With DFT-HSE06, we obtain for wolframite-type nickel(II) molybdate ((010) biaxial strain, ε = -1%) (remark: not the ground state) a longest Ni–neighbour distance in the first coordination sphere of 2.116 angstrom and an ε⊥ (normal to the (010) plane) of 0.976 %.

Calculations on MnP-type nickel monogermanide (-2% strain applied along the [001] axis) with DFT-r2SCAN yield a longest Ni–neighbour distance in the first coordination sphere of 2.785 angstrom and an average transverse strain of 0.627 %.

With DFT-r2SCAN, we obtain for Ir2La2Ni (Immm) ((001) biaxial strain, ε = +4.5%) a longest Ni–neighbour distance in the first coordination sphere of 2.644 angstrom and an ε⊥ (normal to the (001) plane) of -3.538 %.

Calculations on Au9NiPt2 (C2/m) ((001) biaxial strain, ε = +3%) with DFT-r2SCAN yield a longest Ni–neighbour distance in the first coordination sphere of 2.951 angstrom and an ε⊥ (normal to the (001) plane) of -3.752 %.

With DFT-r2SCAN, we obtain for Ni2W (Immm) ((001) biaxial strain, ε = -1%) a longest Ni–neighbour distance in the first coordination sphere of 2.616 angstrom and an ε⊥ (normal to the (001) plane) of 0.752 %.